## W2S3Te (C2/m)
HSE06+D3(BJ) results
computed band gap: 1.13 eV

## orthorhombic AgInSe2, (100) slab, slab thickness = 7.3 Å
HISS results
computed band gap: 2.28 eV
observed: bulk AgInSe2 (chalcopyrite, I-42d): band gap = 1.24 eV

## MnPdNiGa (I-4m2), (100) surface, 7.6 Å film
HISS results
computed band gap: 0.00 eV

## α-TeO2 (P41212), (101) surface, 12.2 Å film
DFT-r2SCAN results
computed band gap: 3.05 eV
observed: bulk TeO2 (α, P41212): optical gap = 3.75 eV

## La5PAs4 (Immm), (010) slab, slab thickness = 12.2 Å
DFT-HSE06 results
remark: doubtful: the gap is so narrow that the bands may be crossed or inverted
computed band gap: 0.13 eV

## cesium vanadium fluoride Cs2VF4 (I4/mmm), (001) slab, slab thickness = 14.6 Å
DFT-r2SCAN results
remark: not the ground state; doubtful
computed band gap: 0.80 eV

## Ba2HfS2Se2 (I4/mmm), (100) slab, slab thickness = 12.3 Å
DFT (LDA) results
computed band gap: 0.72 eV

## KNaPdSe2 (Cmc21), (110) surface, 3.6 Å film
DFT-PBEsol results
computed band gap: 0.91 eV

## rubidium gold carbide RbAuC2 (P4/mmm)
DFT (LDA) results
computed band gap: 2.21 eV

## intermetallic Ti4FeNi (Cmmm), (100) slab, slab thickness = 8.4 Å
DFT-HSE06 results
computed band gap: 0.00 eV

## Ca2H3Br (P-3m1)
SCAN results
computed band gap: 2.09 eV

## Nb2CSTe (P3m1), sheet, 3 layers
optB88-vdW results
computed band gap: 0.00 eV

## Mg2SeTe (R-3m), (10-10) surface, 10.4 Å film
DFT-PBEsol results
computed band gap: 0.26 eV

## BaAu2AlSn (P4/nmm)
SOGGA11 results
computed band gap: 0.00 eV

## calcium ruthenium oxide CaRu2O6 (P-31m), (11-20) slab, slab thickness = 10.4 Å
r2SCAN+D3(BJ) results
computed band gap: 0.28 eV

## intermetallic AgCu2Al2 (P4/mbm), (101) slab, slab thickness = 10.3 Å
HISS results
computed band gap: 0.00 eV